* methylated amorphous SiO2 (a model of SiOCH), with 2.8 Si-CH3 and 1.4 OH per nm², reaction [C2H3O2]* + Ru(acac)3 → acac* + [C2H3O2]Ru(acac)2 (Ru(acac)3 = tris(acetylacetonato)ruthenium) at a full inhibitor layer of acetic acid (bound by AcOH + OH* → C2H3O2* + H2O; 0.7 per nm²), 1.45 nm² cell: HSE06-D3(BJ)//r2SCAN+rVV10 (remark: not checked against measurements; a higher saddle may lie on the way; an unconfirmed saddle; one patch of a glass that a learned potential made; the slab may have a lower form) TS energy relative to separated reactants 1.41 eV